DFT results

[HSE06] ordered In0.875Ga0.125Sb (Pmm2, #25), neutral H interstitial defect (H_i), 32-site supercell, all Δμ = 0 relative to the elemental phases (remark: doubtful: it includes the strain energy of another functional's geometry): ΔEf = 1.36 eV
[AM05] KNaHg2Br6 (R-3, #148), neutral Na vacancy defect (VNa), 40-site supercell, all Δμ = 0 relative to the elemental phases (remark: doubtful: it includes the strain energy of another functional's geometry): ΔEf = 4.03 eV